DFT results

| Compound | Theory | Result |
|---|---|---|
| metathesis reaction RhCl(PF3)2 + SiH2Cl2 → RhH(PF3)2 + SiHCl3 in the gas phase | ωB97X-D3(BJ) | length of the new rhodium–hydrogen bond in the first reaction product 1.63 Å; Mayer bond order of the new Rh-H bond in the first product 0.71; Hirshfeld partial charge on the Rh atom of the first product 0.07 e; interatomic distance R(Si-Cl) of the newly created bond in the second product 2.03 Å; Mayer bond order of the new Si-Cl bond in the second product 1.22; Si Hirshfeld charge (product 2) 0.35 e |
| protolytic elimination of H2 from RhH(CO)4 + HCOOH to form Rh(HCOO)(CO)4 in the gas phase | ωB97X-D3(BJ) | R_Rh–H (reacting bond in reactant 1) 1.58 Å; Rh–H Mayer bond order in the first reactant (reacting bond) 0.78; Hirshfeld partial charge on the Rh atom of the first reactant 0.16 e; H–O interatomic distance for the bond undergoing reaction in the second reactant 0.97 Å; Mayer's bond order for the reacting hydrogen-oxygen bond in the second-listed reactant 0.95 |